{"formula": "gas-phase reaction Zn(hmds)2 → Zn(hmds) + hmds", "case": "hmds: bis(trimethylsilyl)amido", "xc": "PBE0-D3(BJ)", "interatomic distance from zinc to the nitrogen atom of the leaving ligand in the reactant [Å]": 1.811, "sum of Wiberg-Mayer bond orders to the leaving ligand": 0.48, "relaxed force constant of the bond that breaks [N/m]": 325, "sum of Bader atomic charges over the leaving ligand in the reactant [e]": -0.55, "ΔE_elec for dissociation into unrelaxed fragments [kJ mol⁻¹]": 409}